Relaxed structures from a DFT study of Sc(acac)3 adsorbed on Al/Sc-terminated Al3Sc(111) precovered with 6.9 H per nm²

They can include metastable forms and reference structures, such as a clean host or a free molecule. Learned potentials proposed many of the starting structures, and made any amorphous part.

A slab (Al84C15H35O6Sc29), relaxed in rev-vdW-DF2 with the first 56 atoms held:
169
Lattice="15.3199 0 0 -7.66 13.2674 0 0 0 30" pbc="T T F"
Sc 0 0 6
Al 7.66 0 6
Al 2.736 0.948 6
Al 10.396 0.948 6
Sc 5.471 1.895 6
Al 13.131 1.895 6
Al 0.547 2.843 6
Al 8.207 2.843 6
Al 3.283 3.791 6
Sc 10.943 3.791 6
Al -1.641 4.738 6
Al 6.019 4.738 6
Sc 1.094 5.686 6
Al 8.754 5.686 6
Al -3.83 6.634 6
Al 3.83 6.634 6
Al -1.094 7.581 6
Sc 6.566 7.581 6
Al 1.641 8.529 6
Al 9.301 8.529 6
Sc -3.283 9.477 6
Al 4.377 9.477 6
Al -0.547 10.424 6
Al 7.113 10.424 6
Al -5.471 11.372 6
Sc 2.189 11.372 6
Al -2.736 12.32 6
Al 4.924 12.32 6
Al 6.019 0.316 8.364
Al 13.678 0.316 8.364
Al 1.094 1.264 8.364
Sc 8.754 1.264 8.364
Al 3.83 2.211 8.364
Al 11.49 2.211 8.364
Sc -1.094 3.159 8.364
Al 6.566 3.159 8.364
Al 1.641 4.107 8.364
Al 9.301 4.107 8.364
Sc 4.377 5.054 8.364
Al 12.037 5.054 8.364
Al -0.547 6.002 8.364
Al 7.113 6.002 8.364
Al 2.189 6.95 8.364
Sc 9.848 6.95 8.364
Al -2.736 7.897 8.364
Al 4.924 7.897 8.364
Sc 0 8.845 8.364
Al 7.66 8.845 8.364
Al -4.924 9.793 8.364
Al 2.736 9.793 8.364
Al -2.189 10.74 8.364
Sc 5.471 10.74 8.364
Al 0.547 11.688 8.364
Al 8.207 11.688 8.364
Sc -4.377 12.636 8.364
Al 3.283 12.636 8.364
Al 4.391 0.638 10.728
Sc 12.03 0.653 10.697
Al -0.533 1.567 10.73
Al 7.104 1.588 10.73
Sc 2.2 2.502 10.725
Al 9.846 2.539 10.739
Al 4.924 3.49 10.718
Al 0.027 4.416 10.723
Sc 7.647 4.438 10.735
Al 10.4 5.346 10.723
Al 5.457 6.34 10.734
Al 8.182 7.272 10.717
Al 6.004 9.151 10.717
Sc 8.717 10.123 10.704
Al 1.143 10.168 10.719
Al 6.575 12.037 10.712
Al -6.023 12.945 10.727
Al 12.605 3.466 10.79
Al 2.74 5.37 10.761
Sc -2.197 6.308 10.754
Al 0.556 7.217 10.789
Al -4.383 8.216 10.776
Sc 3.262 8.223 10.771
Al -1.673 9.152 10.782
Al -3.829 11.04 10.777
Sc -1.1 11.999 10.808
Al 1.644 12.949 10.766
Al 3.868 11.071 10.853
Al 9.247 8.527 13.033
Al -0.54 10.311 13.008
Al -5.439 11.381 13.049
Al 7.617 0.139 13.136
Al 2.806 0.883 13.126
Al 10.323 0.958 13.09
Sc 5.445 2.005 13.079
Al 0.481 2.796 13.129
Al 8.182 2.828 13.126
Al 3.304 3.785 13.074
Sc 10.904 3.783 13.12
Al -1.616 4.652 13.087
Al 5.933 4.809 13.124
Al 8.778 5.738 13.104
Al 11.411 6.618 13.15
Sc 6.583 7.592 13.103
Al 1.558 8.52 13.063
Al 6.985 10.457 13.135
Al 4.974 12.427 13.116
Sc -7.609 13.25 13.105
Al 13.152 1.869 13.161
Sc 1.15 5.55 13.213
Al 3.816 6.611 13.199
Al -1.037 7.476 13.151
Sc -3.317 9.428 13.195
Al 4.393 9.445 13.185
Sc 2.181 11.394 13.281
Al -2.745 12.43 13.349
H 1.255 1.321 14.131
H 11.444 2.069 14.138
H 3.698 2.304 14.139
H 6.578 3.375 14.142
H 1.739 3.825 14.138
H 12.084 5.099 14.096
H 7.187 5.897 14.129
H 7.749 8.971 14.109
H -5.144 9.79 14.088
H 8.295 11.534 14.1
H 3.413 12.812 14.132
H 9.125 4.067 14.164
H -3.44 7.744 14.352
H 3.515 10.276 14.352
O -1.54 10.155 14.635
O 1.79 8.269 14.904
O -0.775 7.446 15.038
C -2.076 11.449 15.135
C 2.213 6.929 15.172
O 0.998 11.086 15.156
C -0.235 6.259 15.517
C 1.134 6.065 15.617
H -3.958 10.505 15.733
H 4.227 7.541 15.766
Sc 0.153 9.25 15.824
C 0.347 12.118 15.784
C -1.013 12.267 15.758
H -2.184 5.391 15.905
H 9.709 0.156 15.977
H 1.442 5.15 16.129
C 3.4 6.914 16.132
C -3.2 11.194 16.138
H 3.778 5.889 16.272
H -1.397 13.124 16.319
C -1.183 5.442 16.352
H -3.716 12.141 16.363
H -0.805 4.421 16.505
C 1.239 13.008 16.598
H 8.34 0.569 17.052
H 3.081 7.316 17.111
H -2.815 10.765 17.076
H -1.291 5.928 17.339
O -1.222 8.92 17.362
H 1.72 12.413 17.393
O 1.405 9.426 17.494
C -1.16 8.832 18.638
C 1.249 9.321 18.761
H -2.858 7.571 18.933
H -3.194 9.294 19.106
C -2.454 8.512 19.335
H 3.234 8.769 19.325
H 2.928 10.507 19.346
C 0.021 9.021 19.372
C 2.485 9.53 19.593
H -2.339 8.427 20.422
H -0.018 8.938 20.456
H 2.284 9.478 20.669

A slab (Al84C15H35O6Sc29), relaxed in rev-vdW-DF2 with the first 56 atoms held:
169
Lattice="15.3199 0 0 -7.66 13.2674 0 0 0 30" pbc="T T F"
Sc 0 0 6
Al 7.66 0 6
Al 2.736 0.948 6
Al 10.396 0.948 6
Sc 5.471 1.895 6
Al 13.131 1.895 6
Al 0.547 2.843 6
Al 8.207 2.843 6
Al 3.283 3.791 6
Sc 10.943 3.791 6
Al -1.641 4.738 6
Al 6.019 4.738 6
Sc 1.094 5.686 6
Al 8.754 5.686 6
Al -3.83 6.634 6
Al 3.83 6.634 6
Al -1.094 7.581 6
Sc 6.566 7.581 6
Al 1.641 8.529 6
Al 9.301 8.529 6
Sc -3.283 9.477 6
Al 4.377 9.477 6
Al -0.547 10.424 6
Al 7.113 10.424 6
Al -5.471 11.372 6
Sc 2.189 11.372 6
Al -2.736 12.32 6
Al 4.924 12.32 6
Al 6.019 0.316 8.364
Al 13.678 0.316 8.364
Al 1.094 1.264 8.364
Sc 8.754 1.264 8.364
Al 3.83 2.211 8.364
Al 11.49 2.211 8.364
Sc -1.094 3.159 8.364
Al 6.566 3.159 8.364
Al 1.641 4.107 8.364
Al 9.301 4.107 8.364
Sc 4.377 5.054 8.364
Al 12.037 5.054 8.364
Al -0.547 6.002 8.364
Al 7.113 6.002 8.364
Al 2.189 6.95 8.364
Sc 9.848 6.95 8.364
Al -2.736 7.897 8.364
Al 4.924 7.897 8.364
Sc 0 8.845 8.364
Al 7.66 8.845 8.364
Al -4.924 9.793 8.364
Al 2.736 9.793 8.364
Al -2.189 10.74 8.364
Sc 5.471 10.74 8.364
Al 0.547 11.688 8.364
Al 8.207 11.688 8.364
Sc -4.377 12.636 8.364
Al 3.283 12.636 8.364
Al 4.394 0.644 10.736
Sc 12.037 0.657 10.7
Al -0.527 1.564 10.725
Sc 2.203 2.505 10.719
Al 9.845 2.54 10.738
Al 4.923 3.493 10.721
Al 0.03 4.422 10.719
Sc 7.642 4.433 10.735
Al 10.392 5.354 10.726
Al 5.457 6.34 10.735
Al 8.196 7.25 10.745
Al 6.004 9.146 10.717
Sc 8.716 10.114 10.706
Al 1.133 10.171 10.714
Al 6.58 12.037 10.708
Al -6.037 12.946 10.731
Al 7.131 1.606 10.767
Al 12.601 3.487 10.751
Al 2.739 5.376 10.76
Sc -2.201 6.315 10.756
Al 0.553 7.223 10.786
Al -4.384 8.217 10.776
Sc 3.259 8.226 10.767
Al -1.679 9.158 10.784
Al -3.835 11.041 10.783
Al 3.842 11.062 10.816
Sc -1.101 12.008 10.81
Al 1.647 12.953 10.765
Al 9.241 8.509 13.04
Al -0.544 10.324 13.008
Al 4.944 12.375 13.044
Al 7.617 0.165 13.146
Al 2.789 0.887 13.125
Al 10.328 0.98 13.091
Al 13.154 1.912 13.082
Sc 5.438 2.017 13.088
Al 0.509 2.81 13.096
Al 3.289 3.786 13.064
Sc 10.963 3.78 13.102
Al -1.596 4.667 13.083
Al 5.905 4.819 13.139
Sc 6.571 7.59 13.099
Al 1.551 8.531 13.058
Al 7 10.443 13.115
Al -5.457 11.381 13.056
Sc -7.655 13.26 13.108
Al 8.22 2.874 13.216
Sc 1.146 5.566 13.208
Al 8.78 5.67 13.178
Al 3.801 6.622 13.198
Al 11.383 6.615 13.166
Al -1.039 7.49 13.162
Sc -3.326 9.43 13.198
Al 4.396 9.454 13.183
Sc 2.187 11.403 13.272
Al -2.751 12.436 13.345
H 13.564 0.403 14.145
H 1.214 1.34 14.137
H 11.563 2.08 14.118
H 3.688 2.315 14.142
H 1.741 3.845 14.137
H 12.129 5.093 14.086
H 7.12 5.899 14.129
H 7.753 8.946 14.111
H -5.153 9.791 14.093
H 8.256 11.54 14.115
H 3.46 12.806 14.119
H 6.502 3.415 14.158
H 3.494 10.264 14.348
H -3.427 7.741 14.352
O -1.533 10.17 14.64
O 1.795 8.278 14.896
O -0.771 7.475 15.054
O 1.004 11.116 15.146
C -2.072 11.465 15.132
C 2.217 6.936 15.162
C -0.234 6.287 15.53
C 1.134 6.079 15.615
H -3.957 10.529 15.732
C -1.011 12.293 15.744
H 4.229 7.547 15.765
Sc 0.175 9.276 15.824
C 0.35 12.152 15.765
H -2.178 5.404 15.905
H 9.715 0.189 15.952
H 1.438 5.162 16.126
C 3.4 6.92 16.128
C -3.192 11.211 16.138
H 3.777 5.896 16.27
H -1.396 13.155 16.298
C -1.185 5.477 16.366
H -3.702 12.16 16.371
H -0.798 4.465 16.548
C 1.239 13.051 16.573
H 8.339 0.62 17.01
H 3.078 7.323 17.105
H -2.807 10.773 17.072
H -1.316 5.987 17.338
O -1.155 8.981 17.404
H 1.712 12.467 17.381
O 1.472 9.497 17.458
C -1.075 9.004 18.683
C 1.335 9.499 18.73
H -2.79 7.792 19.078
H -3.088 9.528 19.172
H 2.998 10.744 19.224
H 3.345 9.015 19.269
C -2.358 8.743 19.424
C 0.114 9.26 19.381
C 2.585 9.769 19.523
H -2.219 8.714 20.511
H 0.089 9.267 20.469
H 2.409 9.762 20.605

A slab (Al84C15H35O6Sc29), relaxed in rev-vdW-DF2 with the first 56 atoms held:
169
Lattice="15.3199 0 0 -7.66 13.2674 0 0 0 30" pbc="T T F"
Sc 0 0 6
Al 7.66 0 6
Al 2.736 0.948 6
Al 10.396 0.948 6
Sc 5.471 1.895 6
Al 13.131 1.895 6
Al 0.547 2.843 6
Al 8.207 2.843 6
Al 3.283 3.791 6
Sc 10.943 3.791 6
Al -1.641 4.738 6
Al 6.019 4.738 6
Sc 1.094 5.686 6
Al 8.754 5.686 6
Al -3.83 6.634 6
Al 3.83 6.634 6
Al -1.094 7.581 6
Sc 6.566 7.581 6
Al 1.641 8.529 6
Al 9.301 8.529 6
Sc -3.283 9.477 6
Al 4.377 9.477 6
Al -0.547 10.424 6
Al 7.113 10.424 6
Al -5.471 11.372 6
Sc 2.189 11.372 6
Al -2.736 12.32 6
Al 4.924 12.32 6
Al 6.019 0.316 8.364
Al 13.678 0.316 8.364
Al 1.094 1.264 8.364
Sc 8.754 1.264 8.364
Al 3.83 2.211 8.364
Al 11.49 2.211 8.364
Sc -1.094 3.159 8.364
Al 6.566 3.159 8.364
Al 1.641 4.107 8.364
Al 9.301 4.107 8.364
Sc 4.377 5.054 8.364
Al 12.037 5.054 8.364
Al -0.547 6.002 8.364
Al 7.113 6.002 8.364
Al 2.189 6.95 8.364
Sc 9.848 6.95 8.364
Al -2.736 7.897 8.364
Al 4.924 7.897 8.364
Sc 0 8.845 8.364
Al 7.66 8.845 8.364
Al -4.924 9.793 8.364
Al 2.736 9.793 8.364
Al -2.189 10.74 8.364
Sc 5.471 10.74 8.364
Al 0.547 11.688 8.364
Al 8.207 11.688 8.364
Sc -4.377 12.636 8.364
Al 3.283 12.636 8.364
Al 4.393 0.641 10.697
Sc 12.056 0.651 10.716
Al -0.547 1.596 10.725
Al 7.096 1.587 10.717
Sc 2.195 2.495 10.692
Al 4.928 3.48 10.713
Al 12.59 3.509 10.743
Sc 7.651 4.415 10.728
Al 0.02 4.451 10.725
Al 2.735 5.357 10.736
Al 5.489 6.334 10.712
Al 8.17 7.278 10.734
Al -4.376 8.23 10.741
Al -1.679 9.171 10.74
Sc 8.746 10.114 10.682
Al 6.555 12.034 10.737
Al -6.045 12.954 10.71
Al 9.877 2.543 10.769
Al 10.405 5.369 10.751
Sc -2.176 6.354 10.809
Al 0.56 7.286 10.841
Sc 3.314 8.2 10.763
Al 6.009 9.217 10.807
Al 1.123 10.141 10.808
Al -3.849 11.097 10.8
Al 3.785 11.093 10.755
Sc -1.074 11.998 10.8
Al 1.639 12.958 10.835
Al 3.3 3.733 13.003
Sc -0.012 0.082 13.1
Al 2.769 0.843 13.124
Al 10.434 0.97 13.075
Sc 5.438 1.958 13.082
Al 13.167 1.993 13.14
Al 0.538 2.844 13.05
Al 8.227 2.797 13.101
Sc 10.945 3.848 13.143
Al -1.549 4.7 13.079
Al 5.959 4.777 13.115
Al 8.732 5.717 13.075
Al 3.816 6.473 13.131
Sc 6.544 7.608 13.131
Al 9.266 8.505 13.071
Al 1.73 8.553 13.051
Sc -3.365 9.487 13.117
Al 4.418 9.557 13.109
Al -0.588 10.367 13.136
Al 7.152 10.535 13.1
Al -5.564 11.399 13.115
Al 4.934 12.289 13.122
Al -2.779 12.359 13.139
Al 7.612 0.145 13.237
Sc 1.167 5.586 13.185
Al 11.398 6.661 13.196
Al -1.056 7.703 13.409
Sc 2.148 11.439 13.54
H 1.186 1.418 14.113
H 11.567 2.135 14.148
H 3.676 2.255 14.109
H 1.79 3.852 14.065
H 9.122 4.11 14.138
H 7.2 5.907 14.144
H 7.78 8.941 14.108
H -5.126 9.825 14.121
H 13.614 0.558 14.158
H 6.506 3.381 14.155
H -3 7.825 14.225
H 11.661 5.346 14.327
H 5.203 8.601 14.3
H -2.667 11.02 14.251
O 0.152 11.046 14.736
O 2.122 8.093 14.838
C 2.467 6.723 15.075
C 0.249 12.468 15.117
O -0.465 7.53 15.213
C 1.327 5.948 15.585
C -0.005 6.294 15.622
O 2.51 10.556 15.594
H 4.519 7.183 15.717
H -1.84 12.628 15.741
C 1.596 12.743 15.688
H -1.993 5.498 15.933
Sc 0.782 9.32 15.866
H 9.418 0.515 15.988
C 2.589 11.842 15.991
H 1.58 4.993 16.052
C 3.642 6.615 16.056
C -0.834 12.853 16.124
H 3.94 5.562 16.18
H 4.731 11.841 16.168
H 6.882 0.668 16.32
C -1.005 5.503 16.415
H -0.674 4.465 16.562
C 3.849 12.214 16.713
H 11.6 0.033 16.846
H 3.333 7.021 17.034
O -0.947 9.718 16.976
H -0.693 12.314 17.078
H -1.127 5.983 17.404
H -3.443 9.039 17.604
O 1.423 8.645 17.716
H 3.85 11.729 17.703
C -1.382 9.258 18.085
H -3.029 10.599 18.319
C -2.831 9.519 18.385
C 0.787 8.296 18.779
C -0.575 8.545 18.994
H 1.995 6.645 19.385
H -3.136 9.146 19.369
C 1.605 7.579 19.818
H -1.021 8.206 19.928
H 2.477 8.194 20.084
H 1.029 7.346 20.721

A slab (Al84C15H35O6Sc29), relaxed in rev-vdW-DF2 with the first 56 atoms held:
169
Lattice="15.3199 0 0 -7.66 13.2674 0 0 0 30" pbc="T T F"
Sc 0 0 6
Al 7.66 0 6
Al 2.736 0.948 6
Al 10.396 0.948 6
Sc 5.471 1.895 6
Al 13.131 1.895 6
Al 0.547 2.843 6
Al 8.207 2.843 6
Al 3.283 3.791 6
Sc 10.943 3.791 6
Al -1.641 4.738 6
Al 6.019 4.738 6
Sc 1.094 5.686 6
Al 8.754 5.686 6
Al -3.83 6.634 6
Al 3.83 6.634 6
Al -1.094 7.581 6
Sc 6.566 7.581 6
Al 1.641 8.529 6
Al 9.301 8.529 6
Sc -3.283 9.477 6
Al 4.377 9.477 6
Al -0.547 10.424 6
Al 7.113 10.424 6
Al -5.471 11.372 6
Sc 2.189 11.372 6
Al -2.736 12.32 6
Al 4.924 12.32 6
Al 6.019 0.316 8.364
Al 13.678 0.316 8.364
Al 1.094 1.264 8.364
Sc 8.754 1.264 8.364
Al 3.83 2.211 8.364
Al 11.49 2.211 8.364
Sc -1.094 3.159 8.364
Al 6.566 3.159 8.364
Al 1.641 4.107 8.364
Al 9.301 4.107 8.364
Sc 4.377 5.054 8.364
Al 12.037 5.054 8.364
Al -0.547 6.002 8.364
Al 7.113 6.002 8.364
Al 2.189 6.95 8.364
Sc 9.848 6.95 8.364
Al -2.736 7.897 8.364
Al 4.924 7.897 8.364
Sc 0 8.845 8.364
Al 7.66 8.845 8.364
Al -4.924 9.793 8.364
Al 2.736 9.793 8.364
Al -2.189 10.74 8.364
Sc 5.471 10.74 8.364
Al 0.547 11.688 8.364
Al 8.207 11.688 8.364
Sc -4.377 12.636 8.364
Al 3.283 12.636 8.364
Al 4.396 0.639 10.729
Sc 12.035 0.632 10.724
Al -0.541 1.546 10.733
Al 7.109 1.593 10.725
Sc 2.195 2.497 10.722
Al 9.85 2.543 10.739
Al 4.925 3.488 10.719
Al 0.023 4.414 10.726
Sc 7.654 4.44 10.739
Al 2.726 5.355 10.739
Al 10.398 5.355 10.722
Al 5.45 6.326 10.736
Al 8.168 7.281 10.723
Sc 8.737 10.126 10.69
Al 1.144 10.155 10.717
Al 3.818 11.075 10.739
Al -6.038 12.945 10.734
Al 12.584 3.483 10.758
Sc -2.197 6.318 10.757
Al 0.565 7.231 10.804
Al -4.41 8.216 10.815
Sc 3.271 8.209 10.766
Al -1.683 9.156 10.778
Al 5.98 9.178 10.768
Al -3.825 11.045 10.785
Sc -1.088 11.998 10.811
Al 6.562 11.991 10.761
Al 1.638 12.973 10.751
Al -0.526 10.29 13
Al 7.63 0.15 13.14
Al 2.8 0.88 13.121
Al 10.341 0.964 13.089
Al 13.137 1.909 13.101
Sc 5.455 2 13.077
Al 0.498 2.802 13.108
Al 8.2 2.827 13.136
Al 3.303 3.771 13.067
Sc 10.913 3.798 13.117
Al -1.61 4.666 13.082
Al 5.95 4.782 13.108
Al 8.779 5.772 13.128
Al -1.014 7.496 13.145
Sc 6.519 7.555 13.097
Al 1.648 8.557 13.104
Al 9.187 8.562 13.105
Al -5.44 11.396 13.062
Al 4.927 12.275 13.138
Sc 7.661 13.26 13.121
Sc 1.16 5.556 13.21
Al 3.802 6.556 13.199
Al 11.417 6.632 13.155
Sc -3.305 9.44 13.197
Al 4.404 9.547 13.156
Al 7.098 10.391 13.156
Sc 2.151 11.433 13.239
Al -2.723 12.436 13.349
H 1.232 1.325 14.136
H 11.536 2.09 14.135
H 3.706 2.31 14.142
H 6.577 3.368 14.146
H 1.723 3.822 14.133
H 12.088 5.115 14.099
H 7.154 5.876 14.135
H 4.816 7.969 14.079
H -5.108 9.841 14.108
H 8.309 11.581 14.13
H 3.385 12.831 14.14
H 13.533 0.331 14.153
H 9.132 4.068 14.171
H -3.451 7.759 14.359
O -1.504 10.164 14.641
O -0.74 7.465 15.03
O 1.845 8.26 14.951
O 1.058 11.095 15.142
C -2.031 11.461 15.135
C 2.242 6.907 15.204
C -0.225 6.272 15.513
C 1.139 6.05 15.61
C -0.958 12.276 15.747
Sc 0.192 9.264 15.823
H -3.91 10.528 15.755
C 0.403 12.126 15.774
H -2.19 5.44 15.893
H 9.768 0.155 15.992
H 4.211 7.505 15.952
H 1.427 5.126 16.117
C -3.148 11.219 16.148
C 3.383 6.837 16.219
C -1.19 5.469 16.342
H 3.773 5.81 16.295
H -1.336 13.134 16.313
H -3.661 12.17 16.367
H -0.831 4.441 16.491
C 1.29 13.006 16.602
H 8.39 0.567 17.055
H -2.76 10.799 17.089
H 3.007 7.144 17.212
H -1.288 5.953 17.331
O -1.186 8.922 17.354
H 1.758 12.404 17.398
O 1.43 9.474 17.5
C -1.128 8.826 18.63
C 1.273 9.348 18.765
H -2.831 7.564 18.897
H -3.16 9.284 19.107
C -2.423 8.494 19.32
H 3.291 8.874 19.283
C 0.049 9.02 19.369
H 2.887 10.587 19.415
C 2.503 9.572 19.602
H -2.309 8.387 20.405
H 0.009 8.923 20.452
H 2.313 9.446 20.674

A slab (Al84C15H35O6Sc29), relaxed in rev-vdW-DF2 with the first 56 atoms held:
169
Lattice="15.3199 0 0 -7.66 13.2674 0 0 0 30" pbc="T T F"
Sc 0 0 6
Al 7.66 0 6
Al 2.736 0.948 6
Al 10.396 0.948 6
Sc 5.471 1.895 6
Al 13.131 1.895 6
Al 0.547 2.843 6
Al 8.207 2.843 6
Al 3.283 3.791 6
Sc 10.943 3.791 6
Al -1.641 4.738 6
Al 6.019 4.738 6
Sc 1.094 5.686 6
Al 8.754 5.686 6
Al -3.83 6.634 6
Al 3.83 6.634 6
Al -1.094 7.581 6
Sc 6.566 7.581 6
Al 1.641 8.529 6
Al 9.301 8.529 6
Sc -3.283 9.477 6
Al 4.377 9.477 6
Al -0.547 10.424 6
Al 7.113 10.424 6
Al -5.471 11.372 6
Sc 2.189 11.372 6
Al -2.736 12.32 6
Al 4.924 12.32 6
Al 6.019 0.316 8.364
Al 13.678 0.316 8.364
Al 1.094 1.264 8.364
Sc 8.754 1.264 8.364
Al 3.83 2.211 8.364
Al 11.49 2.211 8.364
Sc -1.094 3.159 8.364
Al 6.566 3.159 8.364
Al 1.641 4.107 8.364
Al 9.301 4.107 8.364
Sc 4.377 5.054 8.364
Al 12.037 5.054 8.364
Al -0.547 6.002 8.364
Al 7.113 6.002 8.364
Al 2.189 6.95 8.364
Sc 9.848 6.95 8.364
Al -2.736 7.897 8.364
Al 4.924 7.897 8.364
Sc 0 8.845 8.364
Al 7.66 8.845 8.364
Al -4.924 9.793 8.364
Al 2.736 9.793 8.364
Al -2.189 10.74 8.364
Sc 5.471 10.74 8.364
Al 0.547 11.688 8.364
Al 8.207 11.688 8.364
Sc -4.377 12.636 8.364
Al 3.283 12.636 8.364
Al 4.386 0.636 10.737
Sc 12.029 0.637 10.728
Al 7.079 1.582 10.728
Sc 2.186 2.514 10.717
Al 9.843 2.531 10.735
Sc 7.66 4.422 10.725
Al 2.714 5.368 10.734
Sc -2.183 6.314 10.725
Al 5.488 6.334 10.741
Sc 3.293 8.206 10.724
Al -1.633 9.154 10.736
Al 1.119 10.124 10.729
Sc 8.749 10.102 10.717
Sc -1.094 11.993 10.72
Al 6.576 12.023 10.742
Al -0.536 1.588 10.778
Al 4.906 3.515 10.806
Al 12.585 3.463 10.776
Al -0.014 4.424 10.775
Al 10.383 5.372 10.779
Al 0.566 7.279 10.767
Al 8.219 7.277 10.779
Al -4.365 8.196 10.771
Al 6 9.184 10.773
Al -3.812 11.046 10.765
Al 3.832 11.075 10.766
Al -5.994 12.927 10.774
Al 1.617 12.967 10.761
Al 10.32 0.951 13.122
Sc 5.45 1.91 13.122
Al 8.189 2.77 13.134
Sc 10.896 3.747 13.136
Sc 1.102 5.71 13.148
Al -1.032 7.6 13.114
Sc 6.545 7.631 13.135
Sc -3.216 9.446 13.139
Al -0.478 10.357 13.123
Sc 2.167 11.417 13.118
Sc -7.616 13.251 13.136
Al 7.602 0.023 13.165
Al 2.784 0.855 13.153
Al 13.171 1.886 13.199
Al 0.52 2.872 13.191
Al 3.251 3.795 13.159
Al -1.674 4.694 13.198
Al 6.034 4.78 13.178
Al 8.733 5.727 13.211
Al 3.875 6.534 13.167
Al 11.467 6.587 13.21
Al 9.354 8.506 13.191
Al 1.671 8.578 13.172
Al 4.327 9.535 13.183
Al 7.031 10.463 13.154
Al -5.413 11.316 13.163
Al -2.743 12.333 13.195
Al 4.946 12.327 13.196
H 1.29 1.269 14.136
H 3.693 2.222 14.117
H 6.635 3.254 14.143
H -0.655 6.105 14.142
H 2.32 7.045 14.136
H 4.766 7.914 14.139
H 7.669 9.034 14.14
H -1.973 10.747 14.12
H 8.261 11.539 14.127
H 0.409 11.708 14.148
H 11.429 2.043 14.156
H 9.126 4.002 14.163
H -2.563 7.788 14.153
H 3.272 12.807 14.155
H -4.328 9.954 15.728
H 2.09 5.106 15.765
H 0.394 5.382 16.346
H 13.477 0.135 16.384
H 7.121 1.715 16.411
C 1.346 4.872 16.547
H -2.714 9.688 16.508
O 2.277 2.696 16.633
C -3.678 10.207 16.587
O -4.616 12.384 16.608
C 1.197 3.38 16.676
C -3.537 11.699 16.699
H -0.947 3.485 16.779
H -1.395 11.607 16.84
C -0.084 2.823 16.854
C -2.262 12.264 16.895
H 7.778 0.142 16.963
H 12.845 1.703 16.974
C 5.618 0.369 17.11
C 13.599 0.925 17.145
C -0.315 1.455 17.081
O 0.621 0.593 17.243
C 7.02 0.911 17.159
O 4.675 1.222 17.276
H 1.764 5.26 17.491
H -4.209 9.843 17.483
Sc 2.645 0.896 17.67
H 13.432 0.453 18.125
H 7.201 1.368 18.144
O 2.267 2.181 19.311
O -4.688 12.845 19.295
C 2.246 2.047 20.581
C -4.765 12.937 20.567
H 0.893 3.635 21.04
H -5.139 10.885 21.027
H 2.601 4.079 21.138
H -3.433 11.347 21.077
C 2.542 0.846 21.247
C -4.448 11.683 21.338
C 1.881 3.279 21.367
H 2.501 0.829 22.335
H 1.866 3.103 22.449
H -4.519 11.823 22.423
